Calculations on a (110)-oriented surface of Ti-Ta-Co compound Ti$_5$TaCo$_4$ (P4/mmm) (film thickness 6.3 Å) with r2SCAN meta-GGA (remark: doubtful) yield a work function φ of 4.2 eV. With r2SCAN meta-GGA, we obtain for As substituting for Se (site 1 of 3) in Cd7Se3Te4 (R3m) (1 in 9) (remark: doubtful: the moment doesn't fit the electron count, so bands are partly filled on this k-mesh) a M$_{tot}$ per cell of 0.536 Bohr magnetons and a max. atomic spin moment m$_s$ of 0.072 Bohr magnetons. With MGGAC, we obtain for the (110) surface of Ca2YAg (P4mm) (12.9 Å film) (remark: doubtful) a density of states N(E) averaged over approximately E$_F$ ± 0.2 eV of 0.933 states/eV per atom. Calculations on the neutral point defect Na$_\text{Ag}$ in Na$_2$AgAsS$_4$ (I$\bar{4}$) (32-atom supercell, referenced to the pure elements) with HSE06 hybrid DFT (remark: doubtful: it includes the strain energy of another functional's geometry) yield a defect formation energy of -1.8 eV. Calculations on a (110)-oriented surface of Y-Ag-Al compound YAg$_2$Al$_2$ (P4/nmm) (film thickness 4.2 Å) with N12 (remark: doubtful) yield a density of states N(E) averaged over approximately E$_F$ ± 0.2 eV of 0.909 states/eV per atom. Calculations on a (100)-oriented surface of LaRhSiN (P4/nmm) (film thickness 4.0 Å) with HSE06 hybrid DFT yield a work function φ of 3.1 eV. Calculations on Sc$_6$Bi$_2$SbSe$_3$ (C2/m) with r2SCAN meta-GGA yield a Bi–neighbour distance averaged over the 6 closest atoms of 2.956 Å and a Sb–neighbour distance averaged over the 6 closest atoms of 2.906 Å. With r2SCAN meta-GGA, we obtain for the neutral point defect V$_\text{N}$ (site 3 of 6) in ordered Ga$_{2.5}$Al$_{1.5}$N$_3$As (P3m1) (48-atom supercell) an average outward breathing displacement of the defect's nearest neighbours of -0.242 Å and a max. displacement of host atoms of 1.156 Å.